Calculated properties

| compound | case | theory | remark | Al 2p3/2 XPS shift due to final-state effects, measured from the substrate's own peak [eV] |
|---|---|---|---|---|
| (0001)-oriented AlN with three-quarters of a monolayer of fluorine atoms, referenced to the topmost aluminum layer | surface Al atom (bonded to 3 N, and to Cl of the adsorbate; 1.8 Å below the adsorbate-free surface's top heavy atom) beside reacted AlCl3 (split into AlCl2 (on Al and F) and Cl (on Al)), coverage 1.00 per nm² | r²SCAN ΔSCF on r²SCAN+rVV10 geometries | its lab check passed, but had no case like this; the slab has an unscreened polarization field; other products may be lower | 0.11 |